Computed values

r2SCAN+rVV10 gives Ti3Rh2Ag (#123) (remark: doubtful) a density of states N(E) averaged over approximately EF ± 0.2 eV of 0.803 states/eV per atom.